Cu11Ga3 (Pm), Cd substituting for Ga (site 1 of 2), 1 in 6 | GGA-PBEsol | density of states within about 0.4 eV of the Fermi level 0.296 states/eV per atom
Mg2B (C2/m), C substituting for B, 1 in 18 | LDA | density of states within about 0.4 eV of the Fermi level 0.277 states/eV per atom
Zr2TiMoC4 (C2/m), neutral carbon vacancy defect (VC) (next to 1 Mo, 2 Ti and 3 Zr), 32-atom cell | r2SCAN+SOC | density of states within about 0.4 eV of the Fermi level 0.291 states/eV per atom
Sr2Ca6Ir (Fm-3m), Pd substituting for Ir, 1 in 4 | r²SCAN | density of states within about 0.4 eV of the Fermi level 0.878 states/eV per atom
Zr5TiO8 (Cmmm) | GGA-PBEsol | density of states within about 0.4 eV of the Fermi level 0.288 states/eV per atom | energy of mixing from Ti3O4 and Zr3O4 in the I4/mmm structure 13.62 meV/atom
Sr2RhCoSi2 (P-4m2), neutral Sr vacancy, 24-atom cell | vdW-DF | density of states within about 0.4 eV of the Fermi level 0.575 states/eV per atom
Ba4LaSn3O12 (Im-3m) | LDA | density of states within about 0.4 eV of the Fermi level 0.620 states/eV per atom
rock-salt LaS (Fm-3m) | r2SCAN+D3(BJ)-ATM | density of states within about 0.4 eV of the Fermi level 0.487 states/eV per atom